A (101)-oriented surface of L10 PtMn (film thickness 8.9 Å) was studied in DFT-LDA (remark: not the ground state), where its net magnetic moment equals 2.19 μB per atom.
Experimentally, FeRh (Pm-3m) has a saturation moment per atom of 1.85 μB (CsCl-type, polycrystal, 52.0 at.% Rh; high-temperature ferromagnetic phase, extrapolated to 0 K, magnetization). Within DFT (PBE), B2 FeRh is found to have a net magnetic moment of 2.10 μB per atom.
A (100)-oriented surface of tetragonal Mn2Al5 (P4/mbm, tetragonal) (film thickness 13.2 Å) was studied in DFT (PBE), where its net magnetic moment equals 0.65 μB per atom.
A (100)-oriented surface of tetragonal LiMnAs (P4/nmm, tetragonal) (film thickness 5.7 Å) was studied in DFT-LDA (remark: not the ground state), where its net magnetic moment equals 0.81 μB per atom.